First-principles data

beryllium selenide BeSe₂ (space group Pnnm, no. 58) by DFT-PBEsol -> G_H 43.14 GPa, VRH Young's modulus 109.0 GPa, Voigt-Reuss-Hill Poisson ratio ν_VRH 0.263, aggregate compressional wave velocity V_P 5.004 km/s, transverse elastic wave velocity in the polycrystal 2.838 km/s, elastic Debye temperature θ_D 363.6 K